1. Si: the Si(001) surface with 1 B, 1 P and 1 H added, and 1 Si removed, structure 7ea273: PBEsol relative energy (starting structure = 0) -0.45 eV